First-principles data

DFT (r2SCAN) run on La4Au2O9 (space group P-421c) finished: enthalpy of formation = -2.6 eV/atom
DFT (r2SCAN) run on alpha-NaFeO2-type SrHfN₂ finished: enthalpy of formation = -1.6 eV/atom
DFT (r2SCAN) run on ζ-Fe2N-type ditungsten carbide finished: enthalpy of formation = 0.0 eV/atom; vs measured: W2C (phase not stated): formation enthalpy -26 kJ/mol (298 K)
DFT (r2SCAN) run on theta-tantalum nitride (space group No. 187) finished: enthalpy of formation = -1.3 eV/atom; vs measured: TaN (phase not stated): formation enthalpy -58.2 kcal/mol, or -1.26 eV/atom (298 K)
DFT-PBEsol run on Cu₂Mg₉S₁₀ (space group No. 164) finished: enthalpy of formation = -1.3 eV/atom
DFT (r2SCAN) run on chalcopyrite CaGeN₂ finished: enthalpy of formation = -0.8 eV/atom
DFT (r2SCAN) run on HfO(OH)₂ (space group No. 14) finished: enthalpy of formation = -2.4 eV/atom